Calculated properties

According to HSE06-D3(BJ)//r2SCAN+rVV10, the reaction O-Sn(OMe)3* + NH3 → O-Sn(NH2)(OMe)2* + MeOH (co-reactant's ligand exchange; following O-H* + Sn(OMe)4 → O-Sn(OMe)3* + MeOH; the grafted Sn is bonded to one O and one OH of the surface) on α-cristobalite SiO2(101) with 4.9 single silanols per nm² (1.63 nm² cell) (remark: r2SCAN+rVV10 missed its lab check on barriers) has an activation energy from the adsorbed state of 0.60 eV, a saddle-point energy relative to the reactant asymptote of -0.48 eV, a reverse barrier height measured from the adsorbed product state of 0.06 eV and an overall ΔE‡ including the desorption step (greatest rise from any state to any that follows it) of 1.37 eV.
According to r2SCAN-D4/SMD//B3LYP-D4, the aqueous oxidation of the Si-Si bond of SiH(NH2)2-SiH3 (a cluster model of silicon-rich nitride) by HO2⁻ (multistep oxidation in 1 M etchant with 3 extra explicit solvent waters) (remark: this method missed its lab check) has a ΔG of the reactant complex vs. separated reactants (25 °C) of 10.1 kJ mol⁻¹, a G_rel of the 1st TS (forming Si–O bond, 25 °C, zero at separated reactants) of 23.4 kJ mol⁻¹, a Gibbs free energy of the intermediate (adduct) relative to the separated reactants at 25 °C of -2.2 kJ mol⁻¹, a TS2 free energy at 25 °C referenced to infinitely separated reactants (Si-O bond making, Si-Si and O-O bond breaking) of -8.1 kJ mol⁻¹ and a G_rel of the product complex (25 °C, reference: infinitely separated reactants) of -556.1 kJ mol⁻¹.
At the DFT-r2SCAN level, C_i at the fcc Ir asymmetric Σ75 (3 -4 0)/(2 -11 10) GB (52.2° misorientation) (site ranked 145 of 160 by stability with a machine-learned interatomic potential (1 = most stable), 0.9 solute atoms/nm²) (remark: it moved off that site as it relaxed) shows a shortest C–Ir interatomic distance of 1.96 angstrom, a q_Bader(C solute) of -0.52 e and a V_Voronoi(C solute) of 10.8 Å³.
At the r2SCAN+rVV10 on rescaled r2SCAN geometries level, Ar trapped at a vacancy of Si in Ti5Si3 (P63/mcm) (Ar next to 8 Ti, including the vacancy's formation, Ar taken from Ar gas, removed Si referred to the pure element) (remark: not checked against measurements) shows an E_sol (no ZPE) of 8.05 eV and an E_sol incl. r2SCAN ZPE of 8.08 eV.
According to G0W0@ωB97X-D3(BJ)//ωB97X-D3(BJ), gaseous ZrCl(OMe)2 (name: chlorodimethoxozirconium) (remark: not checked against measurements) has a BE of occupied level 7 (levels counted from the highest, degeneracies grouped) of 11.4 eV, a BE of occupied level 8 (levels counted from the highest, degeneracies grouped) of 12.3 eV, a BE of occupied level 9 (levels counted from the highest, degeneracies grouped) of 15.4 eV, a BE of occupied level 10 (levels counted from the highest, degeneracies grouped) of 15.7 eV, a BE of occupied level 11 (levels counted from the highest, degeneracies grouped) of 15.7 eV and a BE of occupied level 12 (levels counted from the highest, degeneracies grouped) of 15.7 eV.
At the ωB97M-V/C-PCM//B3LYP-D4 level, S(O)2(OH)(OOH) + SiH2(OH)(SbH2) → H2SO4 + SiH2(OH)(OSbH2) (in water) (pure water as a continuum only, non-dissociated solutes at 1 mol/L) (remark: checked against only a few measurements) shows a change in Gibbs energy on reaction at 25 °C of -436.5 kJ mol⁻¹.
At the r2SCAN with semicore states level, an O atom (bonded to 2 Ga and 1 Zn at 1.87 to 1.98 Å) in amorphous In-Ga-Zn-O (In:Ga:Zn = 2:3:1) (pristine, quenched model 7) (remark: such values missed their lab check; a learned potential made the glass) shows a NQCC C_Q for ¹⁷O of 5.80 MHz.
According to LC-ωPBE-D3(BJ)/SMD//B3LYP-D4 with no outer waters and a literature proton hydration energy, the aqueous equilibrium [Ru(H2PO4)2(H2O)4]⁺ ⇌ [Ru(H2PO4)2(OH)(H2O)3] + H⁺ (ligand, in any protonation state: phosphate) (remark: the same calculation in ωB97M-V/SMD missed its lab check; the method's mean absolute error on like measurements is 4.1 log units) has an ionisation constant pKa at 25 °C of 2.4.
According to rev-vdW-DF2, an ordered monolayer of the thiol C18H38S (R-SH → RS* + ½ H2, R = octadecyl) on adsorbate-free Al(111) surface (packing density 4.15 molecules/nm², 2 per supercell) has a number of gauche defects in the tails of 0 per cell, a ⟨N_bonds⟩ (molecule–surface) of 2 per molecule and an average distance from the adsorbate's S to the surface Al atoms it is bonded to of 2.45 angstrom.
At the DD-r2SCAN level, Ti on Cd's site in zinc-blende CdTe (F-43m) (in its lowest form at each charge) (remark: not checked against measurements) shows a lowest principal value of the defect elastic dipole, q = +1, Fermi energy at the valence-band maximum (expansion positive) of -0.2 eV, a middle of the three eigenvalues of the elastic dipole P, charge state q = +1, Fermi level pinned at the VBM, P > 0 for expansion of -0.2 eV and a highest elastic dipole principal value for the defect with charge +1, Fermi level at the top of the valence band (expansion positive) of 0.4 eV.
According to r2SCAN+rVV10, a shorted capacitor of wurtzite Al0.75Y0.25N (0001) between Hf(0001) electrodes (8 cation planes thick, ordered alloy with zigzag chains of the rarer cation, hcp Hf strained to fit the film, single domain) (remark: not checked against measurements) has a mean cation–anion relative polar displacement along the plane normal in the bulk of 0.57 angstrom.
At the r2SCAN on r2SCAN+rVV10 geometries level, an unsupported (001) nanosheet comprising 6 cationic layers of orthorhombic Pca21-HfO2 (bulk polarization along c, both surfaces with 1 H2O adsorbed apiece per 26 Å² cell, surface polarity assigned as cleaved) (remark: the same calculation in r2SCAN+rVV10 missed its lab check; the film left that phase as it relaxed, and what it became depends on the search; rough, as the bare film leaves this phase) shows a binding energy per adsorbed H2O relative to the pristine film (negative for favorable binding) of -1.787 eV.
At the BEEF-vdW on rescaled rev-vdW-DF2 geometries level, subsurface F_i in ZrSi2(021) (Si termination) (axes c < a < b, the most weakly bound atom of an adsorbed layer of 4.9 F atoms/nm² (3 per cell), with the others left on the surface, most stable site 2.58 to 5.16 Å deep) (remark: the same calculation in rev-vdW-DF2 missed its lab check on pure metals) shows a ΔE vs. F(ads) of 2.90 eV.
According to HSE06 ΔSCF on r2SCAN geometries, an O atom (neighbours Ga at 1.81 Å (which has 4 O), Zn at 1.93 Å (4 O), Ga at 1.93 Å (5 O); 3.43 Å from the defect) at an O vacancy (charge +2; the missing O was bonded to 2 Ga and 1 Zn; nearest metals Ga at 1.9 Å, Ga at 2.0 Å, Zn at 2.0 Å, Zn at 3.2 Å and Ga at 3.3 Å) in amorphous Ga-Zn oxide (Ga:Zn = 2:1) (remark: not checked against measurements; a learned potential made the glass; includes a lasting rearrangement of the glass; without the cell's charged background, about 0.2 eV higher per unit of positive charge) has an oxygen 1s core-level binding energy minus its mean value in the film without defects of -0.46 eV.
At the r2SCAN+rVV10 level, a cluster of 2 Ta atoms on adsorbate-free Ge(100) in the p(2×2) buckled-dimer reconstruction (energetically lowest form found, including reactive binding to the surface) (remark: this method missed its lab check; may include a change of the surface itself; an atom lies within the surface; the lowest form lies wholly beneath the top layer; it reacts with the surface, and a lower structure may well be missing) shows a −E_form per atom of the adsorbed cluster, relative to isolated adatoms (positive = stable) of -0.27 eV.
According to r2SCAN+rVV10, a top In atom (originally bonded to 5 O) carrying 3 Cl and 2 THF (the surface has 3 H on its O atoms) on bare bixbyite In2O3(111) surface (1.78 nm^2 surface supercell) (remark: a state may be metastable) has an outward relaxation of the In atom of 2.56 angstrom.